1. a-InGaZnO (In:Ga:Zn = 4:1:1), O atom (bonded to 4 In at 2.13 to 2.32 Å), no defects, quench #7: LAK on r2SCAN geometries (remark: such values missed their lab check; a learned potential made the glass) quadrupole coupling C_Q of ¹⁷O 2.18 MHz
2. amorphous gallium-zinc oxide (1:5 Ga:Zn), O atom (bonded to 4 Zn; 3.11 Å from the defect) at an O vacancy (charge +2; the missing O was bonded to 4 Zn; nearest metals Zn at 2.0 Å, Zn at 2.2 Å, Zn at 2.6 Å, Zn at 2.9 Å and Zn at 3.3 Å): r²SCAN (remark: such values missed their lab check; a learned potential made the glass) quadrupole coupling C_Q of ¹⁷O -2.40 MHz, field-gradient asymmetry η 0.49